| Formula | Symmetry | Case | Method | Volume per atom [A^3/atom] |
|---|---|---|---|---|
| As1 Ba2 N1 Sr1 | P4/mmm | - | PET-MAD-S 1.6+D3(BJ) (machine-learned potential) | 29.1 |
| As1 Cu3 Te4 | I-42m | +1% [100] uniaxial strain | PET-OMat-S (machine-learned potential) | 27.2 |
| Be1 Hg1 Se3 Zn1 | Imm2 | - | r2SCAN meta-GGA | 22.8 |
| Au2 Mg1 Si2 Sr1 | P-3m1 | - | DFT (PBEsol) | 19.8 |